DFT results

Calculations on the Ba-Ir-Ni-Cu compound BaIrNiCu in No. 160 (+1.6% biaxial strain in the (0001) plane) with DFT-r2SCAN yield an out-of-plane strain ε$_{⊥}$ for the (0001) orientation of -0.573 %.
With DFT-r2SCAN, we obtain for hexagonal Pd$_{2}$Ge (+3% biaxial strain in the (0001) plane) an out-of-plane strain ε$_{⊥}$ for the (0001) orientation of -5.465 %.
With DFT-HSE06, we obtain for CdPb$_{6}$STe$_{6}$ in No. 160 (-1.5% biaxial strain in the (0001) plane) an out-of-plane strain ε$_{⊥}$ for the (0001) orientation of 1.542 %.
Calculations on lanthanum copper oxide (LaCuO$_{2}$) in No. 194 (+1% biaxial strain in the (0001) plane) with DFT-r2SCAN yield an out-of-plane strain ε$_{⊥}$ for the (0001) orientation of -0.742 %.
With DFT-r2SCAN, we obtain for copper sulfide (CuS) in No. 186 (-2.4% biaxial strain in the (0001) plane) an out-of-plane strain ε$_{⊥}$ for the (0001) orientation of 2.635 %.
With DFT-r2SCAN, we obtain for yttrium scandium indium nitride (YSc$_{2}$In$_{2}$N$_{5}$) in No. 166 (-2.25% biaxial strain in the (0001) plane) an out-of-plane strain ε$_{⊥}$ for the (0001) orientation of 1.198 %.
With DFT-r2SCAN, we obtain for Mo$_{2}$Si$_{3}$C$_{5}$ in No. 160 (-1% biaxial strain in the (0001) plane) an out-of-plane strain ε$_{⊥}$ for the (0001) orientation of 0.517 %.
With rVV10, we obtain for TiWSe$_{3}$Te in No. 156 (-1.5% biaxial strain in the (0001) plane) an out-of-plane strain ε$_{⊥}$ for the (0001) orientation of 0.833 %.